Computed values

MS2 predicts that TlInB2O6 (R-3, No. 148) (under biaxial strain of -3% in the (11-20) plane, other dimensions fixed) has a calculated minimum direct band gap of 2.846 eV.

DFT (r2SCAN) predicts that Mg7SnO8 (R-3m, No. 166) has a hole effective mass (harmonic mean over directions) of 0.995 mₑ.